Computed values

Task: estimate the r²SCAN-L result for the neutral Ag vacancy (site 2 of 2) in AgSAsO (P2_1, monoclinic) (32-atom cell, chemical potentials of the pure elements) (remark: doubtful: it includes the strain energy of another functional's geometry).
Answer: formation energy 0.78 eV

Q: What does r2SCAN meta-GGA give for MnFeGe (0 1 0) (Pmmn, orthorhombic) (slab thickness = 7.5 Å)?
A: The work function is 4.49 eV.

Q: What does HSE06 hybrid DFT give for C14 Laves phase URe2?
A: The calculated band gap is 0.00 eV.

Q: What does HSE06 hybrid DFT give for Ga substituting for Sn in NpIrSn (P-62m, hexagonal) (dopant: Ga, 16.7%)?
A: The density of states within about 0.4 eV of the Fermi level is 0.288 states/eV per atom, the spin polarisation near the Fermi level is 18.68 %, the net spin moment of the cell is 18.77 μB and the largest spin moment on one atom is 3.070 μB.

Q: What does r2SCAN meta-GGA give for SrSbAsO6 (11-20) (P312, trigonal) (slab thickness = 5.1 Å)?
A: The electron affinity is 3.27 eV.

Q: What does DFT (PBEsol) give for H substituting for N (site 2 of 4) in Ti7NbN8 (R-3m, rhombohedral) (dopant: H, 4.17%)?
A: The density of states within about 0.4 eV of the Fermi level is 0.408 states/eV per atom.

Q: What does DFT (PBEsol) give for Ge3Si3N8 (Cc, monoclinic)?
A: The shear modulus (Hill average) is 107.5 GPa, the Young's modulus (Hill average) is 273.2 GPa, the Poisson's ratio (Hill average) is 0.271, the Vickers hardness (empirical estimate) is 16.23 GPa, the longitudinal speed of sound in a polycrystal is 8.940 km/s and the transverse speed of sound in a polycrystal is 5.010 km/s.

Q: What does rVV10 give for a sheet of Ti2MnTe6 (C2/m) (2 layers)?
A: The work function is 4.94 eV.

Task: estimate the r2SCAN meta-GGA result for the neutral Nb vacancy in TaNbWMo (Cmm2, orthorhombic) (36-atom host supercell).
Answer: density of states within about 0.4 eV of the Fermi level 0.715 states/eV per atom

Q: What does optPBE-vdW give for Lu substituting for Sc in ScCo4Sb2 (P4_2/mnm, tetragonal) (1 of 4 replaced)?
A: The density of states within about 0.4 eV of the Fermi level is 1.228 states/eV per atom, the spin polarisation near the Fermi level is -39.97 %, the net spin moment of the cell is 15.34 μB and the largest spin moment on one atom is 1.016 μB.

Q: What does DFT (PBEsol) give for the neutral F interstitial in Al4N3P (Pm, monoclinic) (32-atom host supercell) (remark: doubtful)?
A: The calculated widest gap near the Fermi level is 0.638 eV.

Task: estimate the DFT (PBEsol) result for Ta3IrRh2 (P4/mmm, tetragonal).
Answer: density of states within about 0.4 eV of the Fermi level 0.752 states/eV per atom

Task: estimate the HSE06 hybrid DFT result for a neutral Al vacancy (site 4 of 4) in InAl4As2Sb3 (Cm) (30-atom cell).
Answer: calculated widest gap near the Fermi level 1.252 eV and calculated gap between filled and empty levels 0.000 eV

Task: estimate the BEEF-vdW result for Ca2MnI6 (R-3, rhombohedral) (remark: doubtful).
Answer: mean electron effective mass 4.24 electron masses

Q: What does rVV10 give for Sn3Pt2S8Se2 (P3m1, trigonal)?
A: The calculated gap between filled and empty levels is 0.123 eV.

Task: estimate the N12 result for Zr5FePt2 (Pbam, orthorhombic) (remark: doubtful: it includes the strain energy of another functional's geometry).
Answer: formation energy -0.58 eV per atom

Q: What does vdW-DF-cx give for Sr substituting for Ba (site 2 of 2) in Ba2NiP (R3m, rhombohedral) (1 of 14 replaced) (remark: doubtful: it includes the strain energy of another functional's geometry)?
A: The substitution energy is -0.11 eV.

Task: estimate the DFT (PBEsol) result for the (111) surface of L12 ZrAl3 (Pm-3m) (7.1 Å film).
Answer: mean distance to the nearest neighbour 2.829 Å, distance between the film's outermost nuclei 5.077 Å and shortest distance between two atoms 2.777 Å

Q: What does r2SCAN meta-GGA give for Ga substituting for Si in delta-FeAl3Si2 (Pbcn, orthorhombic) (1 of 8 replaced)?
A: The lattice constant a is 6.063 Å, the lattice constant b is 6.063 Å, the lattice constant c is 9.378 Å, the mean distance from the doped site to its 9 nearest neighbours is 2.644 Å and the change in volume per atom is 1.022 %.

Q: What does HISS give for MgVRu2 (1 1 0) (P4/mmm, tetragonal) (slab thickness = 8.4 Å) (remark: doubtful: it includes the strain energy of another functional's geometry)?
A: The surface energy is 2.66 J/m².

Q: What does r²SCAN+D3(BJ) give for a two-dimensional crystal of CuAsF5 (C2/c, monoclinic) (2-layer-thick film) (remark: not the ground state)?
A: The cleavage energy is 0.40 J/m².

Q: What does DFT (PBEsol) give for Ba3MgZn5Sb6 (P31m, trigonal)?
A: The volume is 28.7 Å³ per atom.

Q: What does HSE06 hybrid DFT give for Nb substituting for Al in AlAs (1 of 27 replaced)?
A: The net spin moment of the cell is 2 μB and the largest spin moment on one atom is 1.361 μB.

As measured, NiBi (P63/mmc) has a formation enthalpy of -1.85 kcal/mol (298 K).
Task: estimate the r2SCAN meta-GGA result for NiBi (Cmcm).
Answer: formation energy 0.14 eV per atom

Q: What does DFT (PBEsol) give for a (010) film of CrIrNi (about 8 Å thick (on the ordered crystal's own axes), with V for the outermost Cr)?
A: The work function is 5.17 eV.

Task: estimate the r2SCAN meta-GGA result for Zr3NbAl2C2 (P3m1).
Answer: formation energy -0.73 eV per atom

Q: What does PBEsol+DMFT give for Ru substituting for Y (17-fold site) in YSi3 (I4/mmm, tetragonal) (1 of 8 replaced)?
A: The largest lasting moment of a d shell in the paramagnet is 0.104 μB and the largest instantaneous moment of a d shell is 1.454 μB.

Task: estimate the HSE06 hybrid DFT result for Sc substituting for La in La2RhPt3Si4 (C222, orthorhombic) (1 of 6 replaced).
Answer: density of states within about 0.4 eV of the Fermi level 0.374 states/eV per atom

Q: What does HSE12s give for Hf2CrN3 (0 0 1) (Immm, orthorhombic) (slab thickness = 9.2 Å)?
A: The net magnetic moment is 0.59 μB per atom.

Task: estimate the DFT (PBEsol) result for HfNiGe2 (1 0 0) (Pmn2_1, orthorhombic) (slab thickness = 5.8 Å).
Answer: surface energy 1.46 J/m²

Experiment gives bulk CoSe2 (phase not stated) a band gap of 0 eV (a metal, no gap).
Q: What does v2-sregTM give for CoSe2 (0 0 1) (Fd-3m, cubic) (slab thickness = 7.2 Å)?
A: The calculated band gap is 0.00 eV.

Q: What does DFT-LDA give for YAgSe2 (11-20) (P-3m1, trigonal) (slab thickness = 4.0 Å)?
A: The ionization potential is 5.62 eV.